formula & system & method & remark & result \\
\hline
rutile TiO2 with 1 Er for Ti and 1 interstitial H in 16 formula units & lowest arrangement found, stress-free, space group P1, the ideal rutile cell's axes a ≤ b & LDA & not checked against measurements; the rutile cell can't hold a distortion that may lower it; undoped rutile TiO2 comes out much too soft; includes local shifts around the defects & mean Ti polar displacement along the a axis 0.015 Å; average polar displacement of Ti along b 0.013 Å; average polar shift of Ti in the c direction 0.017 Å \\
anatase-type TiO$_{2}$–ZrO$_{2}$ superlattice with (100) stacking & 2 and 2 cation planes in turn, stress-free, space group Pc, the ideal anatase cell's axes & LDA & not checked against measurements; its symmetry isn't settled & mean Ti polar displacement along the a axis 0.000 Å; average polar displacement of Ti along b 0.001 Å; average polar shift of Ti in the c direction 0.001 Å; ionic polarisation using formal charges 0.3 μC cm⁻² \\
(Ca, Zr) co-substituted perovskite BaTiO$_{3}$ (2 Ca on Ba sites and 2 Zr on Ti sites per 8 formula units) & one quasirandom supercell, relaxed to zero stress, Cm, pseudocubic axes chosen so that a ≤ b ≤ c & LDA & not checked against measurements; includes local shifts around the defects & mean Ti polar displacement along the a axis 0.020 Å; average polar displacement of Ti along b 0.020 Å; average polar shift of Ti in the c direction 0.207 Å \\
anatase TiO2 with 1 Al for Ti and 1 V for Ti in 16 formula units & lowest arrangement found, stress-free, space group Pm, the ideal anatase cell's axes a ≤ b & PBEsol & not checked against measurements; includes local shifts around the defects & mean Ti polar displacement along the a axis 0.000 Å; average polar displacement of Ti along b 0.006 Å; average polar shift of Ti in the c direction 0.000 Å \\
anatase TiO2 with 1 Pb for Ti and 2 interstitial H in 16 formula units & lowest arrangement found, stress-free, space group C2, the ideal anatase cell's axes a ≤ b & r2SCAN+rVV10 & not checked against measurements; includes local shifts around the defects & mean Ti polar displacement along the a axis 0.021 Å; average polar displacement of Ti along b 0.021 Å; average polar shift of Ti in the c direction 0.000 Å; ionic polarisation using formal charges 2.9 μC cm⁻² \\
rutile TiO2 with 1 Er for Ti and 1 F for O in 8 formula units & lowest arrangement found, stress-free, space group Cm, the ideal rutile cell's axes a ≤ b & PBEsol & not checked against measurements; functionals disagree on how polar it is; undoped rutile TiO2 comes out much too soft; includes local shifts around the defects & mean Ti polar displacement along the a axis 0.051 Å; average polar displacement of Ti along b 0.051 Å; average polar shift of Ti in the c direction 0.005 Å; ionic polarisation using formal charges 13.1 μC cm⁻² \\
perovskite BaTiO$_{3}$ with 1 Sc substituting for Ti and 1 H interstitial per 8 formula units & lowest-energy config. found, stress = 0, SG P1, pseudocubic a ≤ b ≤ c & r2SCAN+rVV10 & not checked against measurements; includes local shifts around the defects & mean Ti polar displacement along the a axis 0.010 Å; average polar displacement of Ti along b 0.045 Å; average polar shift of Ti in the c direction 0.145 Å \\
Ruddlesden-Popper Sr$_{4}$Ti$_{3}$O$_{10}$ with 2 La_Sr + 2 Sc_Ti in a supercell of 2 formula units & minimum-energy arrangement found, unstressed, space group P1, Ruddlesden-Popper parent axes a ≤ b & PBEsol & not checked against measurements; the Ruddlesden-Popper cell can't hold tilts that may lower it; includes local shifts around the defects & mean Ti polar displacement along the a axis 0.015 Å; average polar displacement of Ti along b 0.018 Å; average polar shift of Ti in the c direction 0.027 Å \\
perovskite BaTiO$_{3}$ with 1 In substituting for Ti and 1 H interstitial per 8 formula units & lowest-energy config. found, stress = 0, SG P1, pseudocubic a ≤ b ≤ c & LDA & not checked against measurements; includes local shifts around the defects & mean Ti polar displacement along the a axis 0.001 Å; average polar displacement of Ti along b 0.024 Å; average polar shift of Ti in the c direction 0.128 Å \\
rutile TiO2 with 1 Zn for Ti and 1 interstitial Zn in 16 formula units & lowest arrangement found, stress-free, space group Cm, the ideal rutile cell's axes a ≤ b & PBEsol & not checked against measurements; the rutile cell can't hold a distortion that may lower it; undoped rutile TiO2 comes out much too soft; includes local shifts around the defects & mean Ti polar displacement along the a axis 0.039 Å; average polar displacement of Ti along b 0.012 Å; average polar shift of Ti in the c direction 0.000 Å; ionic polarisation using formal charges 4.0 μC cm⁻² \\
(Na, Nb) co-substituted perovskite BaTiO$_{3}$ (1 Na on Ba sites and 1 Nb on Ti sites per 8 formula units) & unstressed R3m structure, one quasi-random configuration, a ≤ b ≤ c in pseudocubic notation & PBEsol & not checked against measurements; includes local shifts around the defects & mean Ti polar displacement along the a axis 0.097 Å; average polar displacement of Ti along b 0.097 Å; average polar shift of Ti in the c direction 0.097 Å \\
rutile TiO$_{2}$ with 1 In_Ti and 1 Li_i per 16-f.u. cell & most stable ordering identified (P1), optimized at zero stress, undistorted rutile axes labeled so that a ≤ b & r2SCAN+rVV10 & not checked against measurements; the rutile cell can't hold a distortion that may lower it; undoped rutile TiO2 comes out much too soft; includes local shifts around the defects & mean Ti polar displacement along the a axis 0.013 Å; average polar displacement of Ti along b 0.023 Å; average polar shift of Ti in the c direction 0.016 Å; ionic polarisation using formal charges 5.1 μC cm⁻² \\
anatase TiO2 with 1 La for Ti and 1 interstitial Li in 16 formula units & lowest arrangement found, stress-free, space group P1, the ideal anatase cell's axes a ≤ b & r2SCAN+rVV10 & not checked against measurements; includes local shifts around the defects & mean Ti polar displacement along the a axis 0.013 Å; average polar displacement of Ti along b 0.012 Å; average polar shift of Ti in the c direction 0.001 Å \\